Computed values

1. NbTiS4, nanosheet: PBE total magnetic moment per atom 0.17 μ_B/atom
2. VCl2 (No. 12): LDA total magnetic moment per atom 0.00 μ_B/atom